substitutional Be on the Ta site in amorphous TaB2, site average; RPBE on r2SCAN geometries (remark: not checked against measurements; a learned potential made the glass); substitution energy (against bulk Be and bulk Ta) 1.78 eV
one W atom filling a single Ti vacancy 0.4 Å beneath the Si/Ti-terminated (210) facet of TiSi, axes b < c < a; RPBE on rescaled rev-vdW-DF2 geometries (remark: the same calculation in rev-vdW-DF2 missed its lab check on pure metals; not fully relaxed); substitution energy (W taken from solid W, Ti returned to solid Ti) 1.12 eV; segregation energy (from the like site 5.1 Å deep, negative if this site is favored) -0.20 eV